Simulation summary

| Formula | Case | Method | Remark | Result |
|---|---|---|---|---|
| amorphous Si$_3$N$_4$, surface groups: 4.3 NH$_2$/nm² + 4.3 NH/nm² | MoO2Cl2 adsorbed on a full inhibitor layer of CF3COOH (bound by CF3COOH + NH2* → C2O2F3* + NH3; 3.4 per nm²), less one molecule per cell,, 1.16 nm² supercell, gas pressure 10 Pa | transition-state theory on HSE06-D3(BJ)//r2SCAN+rVV10 | not checked against measurements; one patch of a glass that a learned potential made; the slab has a lower form; with estimated vibrations | lg θ$_{eq}$ for molecular adsorption at 400 °C, with no reactions considered -6.1 |
| SiOCH, modeled as methylated amorphous SiO$_2$ with 2.8 Si-CH$_3$ and 1.4 OH per nm² | RuO4 adsorbed on a full inhibitor layer of HCOOH (bound by HCOOH + OH* → CHO2* + H2O; 1.4 per nm²), less one molecule per cell,, 1.45 nm² supercell, gas pressure 10 Pa | transition-state theory on HSE06-D3(BJ)//r2SCAN+rVV10 | not checked against measurements; one patch of a glass that a learned potential made; the slab may have a lower form; with estimated vibrations | lg θ$_{eq}$ for molecular adsorption at 250 °C, with no reactions considered -6.1 |
| Ru(0001) (clean surface) | (cyclopentadienyl)tris(dimethylamido)hafnium adsorbed on a full inhibitor layer of bis(dimethylamino)dimethylsilane (bound by SiMe2(NMe2)2 → SiC6H17N2* + ½ H2; 1.9 per nm²), less one molecule per cell,, 1.57 nm² supercell, gas pressure 10 Pa | transition-state theory on r2SCAN+rVV10 | not checked against measurements; with estimated vibrations | lg θ$_{eq}$ for molecular adsorption at 250 °C, with no reactions considered -1.5 |
| bare (100) face of TiN | bis(cyclopentadienyl)ruthenium adsorbed on a full inhibitor layer of 3-hexyne (bound by hexyne → C6H9* + ½ H2; 2.8 per nm²), less one molecule per cell,, 1.78 nm² supercell, gas pressure 10 Pa | transition-state theory on r2SCAN+rVV10 | not checked against measurements; with estimated vibrations | lg θ$_{eq}$ for molecular adsorption at 250 °C, with no reactions considered -4.2 |
| W(110) (clean surface) | Mo(CO)6 adsorbed on a full inhibitor layer of hexafluoroacetylacetone (enol) (bound by Hhfac → C5HO2F6* + ½ H2; 2.0 per nm²), less one molecule per cell,, 1.48 nm² supercell, gas pressure 10 Pa | transition-state theory on optB88-vdW//r2SCAN+rVV10 | not checked against measurements; with estimated vibrations | lg θ$_{eq}$ for molecular adsorption at 250 °C, with no reactions considered 0.0 |
| amorphous Al2O3 with 7.2 OH per nm² | Mo(CO)6 adsorbed on a full inhibitor layer of acetylacetone (enol) (bound by Hacac + OH* → C5H7O2* + H2O; 3.6 per nm²), 1.11 nm² cell, gas at 10 Pa | transition-state theory on HSE06-D3(BJ)//r2SCAN+rVV10 | not checked against measurements; one patch of a glass that a learned potential made; the slab has a lower form; with estimated vibrations | lg θ$_{eq}$ for molecular adsorption at 250 °C, with no reactions considered -8.5 |